With LDA on r2SCAN+rVV10 geometries, we obtain for an unsupported c-HfO2(111) film (P-43m, 5 cation layers) (with 2 NH in place of 2 O per face in a 44 Å² surface unit cell) (remark: not checked against measurements; the film left that phase as it relaxed, and what it became depends on the search; sensitive to the arrangement of H) an absolute value of the vacuum-level discontinuity across the film of 1.79 eV.
Calculations on interstitial O in amorphous In-Ga-Zn oxide (In:Ga:Zn = 2:1:3) (at a site where it rests at charge 0 as a peroxide ion, with O bonded to In at 2.16 Å, In at 2.25 Å, In at 2.29 Å, and O bonded to Zn at 2.07 Å, Zn at 2.10 Å) with r2SCAN (remark: a learned potential made the glass; not checked against measurements, and a related check on crystals missed; a single hole may be bound too weakly; one site in one model; includes a lasting rearrangement of the glass; a lower form of another sort isn't counted) yield a trap depth Ec − Et (1-/2-) of 0.97 eV and a trap level Et − Ev (1-/2-) of 0.16 eV.
With r2SCAN + harmonic transition-state theory, we obtain for an O vacancy near the interface of amorphous HfO2 on amorphous In3GaZn2O8 (0.8 Å into the amorphous HfO2 from interface 1, total charge +2, reaction: H in the O vacancy + H on a nearby anion → the vacancy + H2) (remark: one path at one site in one model; the reactants have a lower arrangement; only H's modes are counted, with one too many at the saddle; no tunnelling; not checked against measurements) a ratio of forward rate constants for H and D, kf(H)/kf(D), at 125 °C of 0.9 and a ratio of forward rate constants for H and D, kf(H)/kf(D), at 400 °C of 1.0.
With RPBE//rev-vdW-DF2, we obtain for the surface reaction AlClI2_ads → AlI2_ads + Cl_ads on RhAl(110), Al/Rh termination (remark: a pose with a barely broken bond is lower; the saddle has no imaginary mode on a rigid slab) an activation energy from the adsorbed reactant of 0.11 eV.
Calculations on the reaction [C3H6Cl2Si]H* + RuO4 → [C3H6Cl2Si]ORuO2(OH)* at a full inhibitor layer of trichloro(propyl)silane (bound by Si(nPr)Cl3 + H* → SiC3H7Cl2* + HCl; 2.6 per nm²), less one molecule per cell, on a-Si3N4 with an areal density of 4.3 per nm² for NH2 and 4.3 per nm² for NH (1.16 nm² periodic slab model) with optB88-vdW//r2SCAN+rVV10 (remark: not checked against measurements; its edge-sharing tetrahedra may be unusually reactive; one patch of a glass that a learned potential made; the slab has a lower form) yield a reaction energy before product desorption, relative to the separated reactants of -0.90 eV.
With r2SCAN+rVV10, we obtain for bare Ir(111) following bromine adsorption, 3.9 × 10¹⁴ cm⁻² Br added (in-plane supercell area: 0.76 nm2) an average net Bader charge of Br adatoms in fcc hollows, each bound to 3 Ir of -0.25 e and a mean bromine–iridium bond length for added bromine bound to 3 iridium atoms in a face-centered cubic hollow site of 2.623 Å.
With CCSD(T)//PBE0-D3(BJ), we obtain for the gas-phase reaction Al(CH3CH(CH2)CH3)2I → AlI + CH3CH(CH3)CH2CH2CH(CH3)CH3 (remark: not checked against measurements) a ΔrH(298 K) of 92.0 kJ mol⁻¹.
With B2GP-PLYP-D3(BJ)//ωB97X-D3(BJ), we obtain for the gas-phase ion-pair formation e⁻ + CuI2 → CuI⁺ + I⁻ + e⁻ (remark: not checked against measurements; the double hybrid and the other functionals disagree) a thermochemical onset at 0 K of 6.57 eV.
With PBEsol, we obtain for the A step (close-packed, with a square microfacet) on the (111) surface of NiSi2 (fluorite structure, unreconstructed, terrace ending in a whole Si-Ni-Si layer, one layer high, from the vicinal (113) surface with terraces 5.5 Å wide, third lowest-energy edge termination in PBEsol at midway chemical potentials, whose least coordinated atom is Ni with 4 neighbours, with 1 fewer Si atom per period than the crystal and its terraces would have, for the Ni atom with 4 neighbours within 2.80 Å) an outward relaxation perpendicular to the vicinal surface relative to the bulk-terminated position of -0.24 Å, an average relative bond-length change Δd/d_bulk of -4.9 % and an occupied d-band center relative to the Fermi level of -2.33 eV.
Calculations on the gas-phase reaction Ru(CO)4(NMe3) → Ru(CO)4 + NMe3 with CCSD(T)//PBE0-D3(BJ) yield a DH_298 (bond dissociation enthalpy) of 111.3 kJ mol⁻¹.
With r2SCAN+rVV10, we obtain for the reaction NH3(g) + H* → NH2* + H2(g) (exchange with a surface group; the molecule's H atom bonds to the surface group's H atom, and the rest of the molecule stays on the surface) at a surface Ga atom on otherwise clean (10-10)-oriented GaN surface (1.32 nm² simulation cell) (remark: not checked against measurements) an activation energy from the adsorbed state of 1.87 eV, an ETS relative to separated reactants of 0.14 eV and a reverse barrier from the adsorbed products of 0.55 eV.
With PBEsol, we obtain for the Σ3 (11-1)/(-1-15)[1-10] asymmetric tilt grain boundary in diamond-cubic Si (remark: not checked against measurements; a lower structure may exist) a γGB of 0.618 J m-2.
With r2SCAN-D4//ωB97X-D3(BJ), we obtain for the gas-phase ion-pair formation e⁻ + Rh(acac)(cod) → Rh(acac)⁻ + cod⁺ + e⁻ (acac: acetylacetonato, cod: 1,5-cyclooctadiene) (remark: not checked against measurements; the double hybrid and the other functionals disagree; a ground state's spin is unsure) a thermochemical onset at 0 K of 11.66 eV.
Calculations on molybdenum (Im-3m) (one-dimensional strain normal to (110), laterally clamped) with r2SCAN (remark: past the first instability in r2SCAN) yield an energy relative to the unstrained structure at 21% tensile strain of 590.0 meV/atom, an energy relative to the unstrained structure at 24% tensile strain of 721.4 meV/atom, an energy relative to the unstrained structure at 27% tensile strain of 856.1 meV/atom, an energy relative to the unstrained structure at 30% tensile strain of 991.6 meV/atom, an energy relative to the unstrained structure at 33% tensile strain of 1125.9 meV/atom and an energy relative to the unstrained structure at 36% tensile strain of 1257.9 meV/atom.
With a collision-limit estimate on r2SCAN-D4//PBE0-D3(BJ), we obtain for the gas-phase reaction SnMe2(NH2)2 → SnMe(NH2)2 + Me (remark: not checked against measurements) a log10 of the upper limit to the high-pressure-limit rate constant (s⁻¹) at 200 °C of -8.2, a log10 of the upper limit to the high-pressure-limit rate constant (s⁻¹) at 300 °C of -3.5 and a log10 of the upper limit to the high-pressure-limit rate constant (s⁻¹) at 400 °C of -0.2.
With ωB97M-V without VV10//ωB97X-D3(BJ), we obtain for gaseous W(NH3) (name: amminetungsten) a permanent dipole moment of 4.72 D.
Calculations on gaseous SiCpMe (name: (cyclopentadienyl)(methyl)silicon) with binary-encounter-Bethe (BEB) theory on Hartree-Fock orbitals with an ωB97M-V threshold (remark: not checked against measurements) yield a peak value of the total electron ionisation cross-section Q_ion of 17.7 Å² and an electron ionization (EI) cross-section peak energy of 67 eV.
Calculations on substitutional Be on the W site in amorphous W2N (site-averaged) with RPBE on r2SCAN geometries (remark: not checked against measurements; a learned potential made the glass; sites were chosen for an easy hop of the host's atom) yield an Eb(solute–V_W), neighbouring pair, positive for attraction of -0.12 eV and an activation energy of the vacancy hop relative to that of W itself (difference in barriers minus vacancy binding) of -0.77 eV.
With optB88-vdW//rev-vdW-DF2, we obtain for N atom transfer from adsorbed HCN to the Si-terminated (112) surface of tetragonal MoSi2, leaving CH* (remark: not checked against measurements; the surface itself rearranges) a reaction energy with each species adsorbed separately of -0.93 eV.
Calculations on N at the [0001] Σ13 (31-40) symmetric tilt grain boundary in hcp Ru (most stable site, solute coverage of 1 atom per 0.83 nm²) with r2SCAN yield a nearest Ru neighbor distance of the N solute of 1.97 Å, a QTAIM charge of the N solute of -1.02 e and a Voronoi polyhedral volume of the N solute atom of 9.7 Å3.
Calculations on Si–O bond cleavage in SiF3-OAs(OH)2 (a cluster model of As-doped oxide) by OH⁻ in aqueous solution (3 additional explicit water molecules, 1 M etchant, associative mechanism) with ωB97M-V/C-PCM//B3LYP-D4 (remark: this method missed its lab check; in ωB97M-V/SMD it lies below a neighboring minimum, so is no barrier from that side) yield a relative Gibbs energy of TS4 (hydrogen transfer, 25 °C, separated reactants taken as zero) of -32.1 kJ mol⁻¹ and a Gibbs energy of the fifth transition state relative to the separated reactants (Si-O breaks and H transfer, 25 °C) of -33.2 kJ/mol.
Calculations on a neutral Kr atom interacting with a neutral Zr atom in vacuum (lowest-lying state found, unrestricted orbitals) with scalar-relativistic PBE0 (remark: unlike r2SCAN's) yield a net number of unpaired electrons at 1.3 Å of 2, a net number of unpaired electrons at 1.4 Å of 2, a net number of unpaired electrons at 1.5 Å of 2 and a net number of unpaired electrons at 1.6 Å of 2.
Calculations on gas-phase GeH3(NiPr2) fragmentation yielding GeH3 and NiPr2 with r2SCAN-D4//ωB97X-D3(BJ) (remark: not checked against measurements) yield a bond dissociation energy (BDE) at 0 K of 2.62 eV.
Calculations on the gas-phase ligand exchange Si(CH3)3(N(CH3)2) + AlH3 → SiH(CH3)3 + AlH2(N(CH3)2) with ωB97M-V//ωB97X-D3(BJ) yield an Eckart transmission coefficient for the highest-energy transition state at 100 °C of 1, an Eckart transmission coefficient for the highest-energy transition state at 200 °C of 1, an Eckart transmission coefficient for the highest-energy transition state at 300 °C of 1 and an Eckart transmission coefficient for the highest-energy transition state at 400 °C of 1.